Calculated properties

With PBEsol on HSE06 bands with spin–orbit coupling, we obtain for YSc2InN4 (I4/mmm) (+2% uniaxial strain along [110]) (remark: doubtful) a μ_n (⊥ stress, avg., 300 K) of 166.8 cm²/Vs.
With PBEsol on HSE06 bands with spin–orbit coupling, we obtain for ordered AlP0.5As0.5 (P-4m2) ([001] axis strained uniaxially by +1.2%) (remark: doubtful) a μ_n (⊥ stress, avg., 300 K) of 541.3 cm²/Vs and a 300 K mobility of holes in the loading direction of 165.3 cm²/Vs.